DD-PBE0 predicts that Ge self-diffusion along the Σ9 (221)[1-10] symmetric tilt grain boundary in diamond-cubic Ge (charge 0) (remark: not checked against measurements; its electronic state is unsure) has an energy of formation of a Ge vacancy of 2.62 eV and a self-interstitial formation energy E_f^SIA of Ge of 2.39 eV.